First-principles data

Formula, Symmetry, Functional, Result
Au₃Ag₂Y₄Lu, R3̄m, DFT (r2SCAN), heat of formation -0.69 eV atom⁻¹
AlLuF₆, P312, DFT (r2SCAN), volume per atom 12.5 Å3/atom
ErS₂, P4/nmm, DFT (r2SCAN), heat of formation -1.91 eV atom⁻¹
Mn2Co4SbAs, P4/mmm, DFT (r2SCAN), largest atom-resolved magnetic moment 3.60 Bohr magnetons; μ_0M 1.39 T; unsigned degree of spin polarisation at E_F 100 %; E(lowest non-FM order) − E(FM) 193 meV per magnetic atom